DFT results

With LAK with a full core hole on r2SCAN geometries, we obtain for an O atom (neighbours Ga at 1.80 Å (which has 3 O), Ga at 1.86 Å (4 O), Zn at 2.01 Å (4 O); 2.18 Å from the defect) at an O vacancy (charge +2; the missing O was bonded to 1 In, 1 Ga and 1 Zn; nearest metals Zn at 1.9 Å, In at 2.2 Å, Ga at 2.5 Å, Ga at 3.2 Å and Ga at 3.3 Å) in a-InGaZnO4 at a low density of 4.75 g/cm³ (1 eV line broadening, absolute energy scale set by the measured peak of ZnO) (remark: such values missed their lab check; a learned potential made the glass) an E_onset (O K-edge, σ = 0.25 Mb) of 532.09 eV, a normalized first moment of the O K-edge XAS spectrum over 528–548 eV of 538.46 eV, an energy of the 1st of 2 peaks in the oxygen K-edge X-ray absorption spectrum of 533.8 eV and an O K-edge photoabsorption peak location (no. 2 of 2) of 537.5 eV.